Simulation summary

According to r2SCAN+U+rVV10, the (10-1) surface of Cu3O2(O2) (P-1) has a γ_surf of 1.06 J/m2.

According to r²SCAN, the (11-20) face of trigonal AlBe2CuO4 (P-3m1, no. 164) has a γ_surf of 1.51 J/m2.

According to r²SCAN, the (110) face of orthorhombic N2O3Ti3 (Cmcm, no. 63) has a γ_surf of 0.94 J/m2.

At the r2SCAN+rVV10 level, the (321) surface of Tl3GaTe4 (I-42m) shows a γ_surf of 0.37 J/m2.

At the r²SCAN level, the (010) face of monoclinic S23Zn24 (Cm, no. 8) shows a γ_surf of 0.52 J/m2.

At the r²SCAN level, the (10-11) face of hexagonal As3ScZn3 (P63mc, no. 186) (remark: may be polar) shows a γ_surf of 0.66 J/m2.

According to r²SCAN, the (110) face of monoclinic Cu2In2NiPd3 (C2/m, no. 12) (spin-unpolarized) has a γ_surf of 1.25 J/m2.

At the r²SCAN level, the (11-1) face of α-Fe6Ga5 shows a γ_surf of 1.71 J/m2.